Computed values

monoclinic (P21/c) HfO2 with Sn on 3.12% of the cation sites, stress-free, one quasi-random Hf31SnO64 cell by PBEsol (remark: not checked against measurements) => shortest axis of the pseudocubic unit cell 5.098 Å, bpc (apc ≤ bpc ≤ cpc) 5.174 Å, longest pseudocubic lattice parameter 5.275 Å
antipolar orthorhombic (Pbca) Hf0.5Zr0.5O2 co-doped with 12.5 cat.% In and 12.5 cat.% Nb, stress-free, one quasi-random Hf12Zr12In4Nb4O64 cell by PBEsol (remark: not checked against measurements) => shortest axis of the pseudocubic unit cell 4.997 Å, bpc (apc ≤ bpc ≤ cpc) 5.059 Å, longest pseudocubic lattice parameter 5.225 Å
antipolar Pbca-Hf0.5Zr0.5O2 with 6.25% of the host cations replaced by scandium and 1.56% of the oxygen sites left vacant to compensate, clamped to the polar phase's (111) plane at -2% biaxial strain, in its own lowest orientation, one quasi-random Hf15Zr15Sc2O63 cell by r²SCAN (remark: not checked against measurements) => shortest axis of the pseudocubic unit cell 5.001 Å, bpc (apc ≤ bpc ≤ cpc) 5.053 Å, longest pseudocubic lattice parameter 5.204 Å
P21/c monoclinic ZrO2 with cation-site Ga (6.25%) and anion-site F (3.12%), stress-free, one quasi-random Zr30Ga2O62F2 cell by HSE06 (remark: not checked against measurements) => shortest axis of the pseudocubic unit cell 5.145 Å, bpc (apc ≤ bpc ≤ cpc) 5.165 Å, longest pseudocubic lattice parameter 5.341 Å
antipolar orthorhombic (Pbca) HfO2 with uncompensated vacancies on 1.56% of the O sites, clamped to the polar phase's (111) plane at +2% biaxial strain, in its own lowest orientation, Hf32O63 cell by r²SCAN (remark: not checked against measurements) => shortest axis of the pseudocubic unit cell 5.060 Å, bpc (apc ≤ bpc ≤ cpc) 5.091 Å, longest pseudocubic lattice parameter 5.276 Å
non-polar orthorhombic (Pbcn) Hf0.75Zr0.25O2 with uncompensated vacancies on 1.56% of the O sites, stress-free, one quasi-random Hf24Zr8O63 cell by r2SCAN+rVV10 (remark: not checked against measurements) => shortest axis of the pseudocubic unit cell 4.953 Å, bpc (apc ≤ bpc ≤ cpc) 5.179 Å, longest pseudocubic lattice parameter 5.653 Å
monoclinic (P21/c) Hf0.5Zr0.5O2 with Ba on 6.25% of the cation sites and compensating vacancies on 3.12% of the O sites, clamped to the polar phase's (001) plane at -2% biaxial strain, in its own lowest orientation, one quasi-random Hf15Zr15Ba2O62 cell by r2SCAN+rVV10 (remark: not checked against measurements) => shortest axis of the pseudocubic unit cell 4.934 Å, bpc (apc ≤ bpc ≤ cpc) 5.191 Å, longest pseudocubic lattice parameter 5.360 Å
(La, Ta) co-doped monoclinic HfO2 (P21/c) with 12.5% La and 12.5% Ta on the cation sites, stress-free, one quasi-random Hf24La4Ta4O64 cell by LDA (remark: not checked against measurements) => shortest axis of the pseudocubic unit cell 5.103 Å, bpc (apc ≤ bpc ≤ cpc) 5.214 Å, longest pseudocubic lattice parameter 5.228 Å
Pbcn-phase HfO2 with Ge substituting 37.5% of the cations, stress-free, one quasi-random Hf20Ge12O64 cell by r2SCAN+rVV10 (remark: not checked against measurements) => shortest axis of the pseudocubic unit cell 4.795 Å, bpc (apc ≤ bpc ≤ cpc) 4.969 Å, longest pseudocubic lattice parameter 5.405 Å
polar orthorhombic (Pca21) Hf0.5Zr0.5O2 with Ce on 6.25% of the cation sites, clamped to the polar phase's (001) plane at -2% biaxial strain, in its own lowest orientation, one quasi-random Hf15Zr15Ce2O64 cell by PBEsol (remark: not checked against measurements) => shortest axis of the pseudocubic unit cell 4.960 Å, bpc (apc ≤ bpc ≤ cpc) 5.155 Å, longest pseudocubic lattice parameter 5.281 Å
polar orthorhombic (Pca21) HfO2, clamped to the polar phase's (001) plane at -2% biaxial strain, in its own lowest orientation by PBEsol (remark: not checked against measurements) => shortest axis of the pseudocubic unit cell 4.917 Å, bpc (apc ≤ bpc ≤ cpc) 5.124 Å, longest pseudocubic lattice parameter 5.245 Å
ZrO2:Ga,F (antipolar Pbca, Ga = 12.5% of cations, F = 6.25% of anions), stress-free, one quasi-random Zr28Ga4O60F4 cell by PBEsol (remark: not checked against measurements) => shortest axis of the pseudocubic unit cell 5.012 Å, bpc (apc ≤ bpc ≤ cpc) 5.067 Å, longest pseudocubic lattice parameter 5.234 Å